Calculated properties

the gas-phase dissociation Ge(O)H2⁺ → GeH2⁺ (as loosely held pieces) + O / ωB97M-V//ωB97X-D3(BJ) (remark: not checked against measurements; unsure, as CCSD(T) disagrees; the ion is at best metastable) / reaction energy for dissociation at 0 K: 3.41 eV
polar o-phase of HfO2 (Pca2₁), (011) orientation, -2% biaxial strain, uniform P reversal, +P → tetragonal → -P / DFT (r2SCAN) (remark: the same calculation in r2SCAN+rVV10 missed its lab check; real films switch at far lower fields) / intrinsic coercive field from the maximum slope of the switching path, forward: 18.5 MV/cm / theoretical intrinsic coercivity from the steepest slope of the polarization-reversal path, backward: 18.4 MV/cm